Calculated properties

Crystal & System & Functional & Lattice parameter a [Å] & c-axis lattice parameter [Å] & Mean dopant–neighbour distance over the 11 closest atoms [Å] & Change in average atomic volume [%] \\
\hline
γ-pentaniobium trisilicide & Bi$_{\mathrm{Si}}$, 16.7% Bi doping & r2SCAN meta-GGA & 7.674 & 5.279 & 2.935 & 4.553 \\